We ran r2SCAN on LaFe4P12 (Im-3) (remark: doubtful) and found that its DOS within ~0.4 eV of E_F is 0.282 states/eV per atom.